formula, case, method, remark, result
InGaZnO4 in the amorphous phase, "O atom (neighbours Ga at 1.85 Å (which has 4 O), In at 2.12 Å (5 O), In at 2.15 Å (5 O); 3.6 Å from the defect) at an O vacancy (charge 0; the missing O was bonded to 3 In and 1 Ga; nearest metals Ga at 1.4 Å, In at 1.9 Å, In at 2.2 Å, In at 2.6 Å and Ga at 3.4 Å), broadening width 1 eV, energies corrected to reproduce the experimental peak in ZnO", r2SCAN with half a core hole, not checked against measurements; a learned potential made the glass, peak cross-section of the O K-edge absorption (1st of 3 peaks) 1.01 Mb; peak cross-section of the O K-edge absorption (2nd of 3 peaks) 1.08 Mb; peak cross-section of the O K-edge absorption (3rd of 3 peaks) 0.46 Mb
NMe3 adsorbed on α-quartz SiO2(0001) with 9.7 geminal silanols per nm², "non-dissociative adsorption, θ = 0.70 nm⁻²", r2SCAN+rVV10, -, "shortest hydrogen bond (O-H···N, from the surface's H to the acceptor) 1.43 Å; largest change in C-N bond length on adsorption 0.016 Å"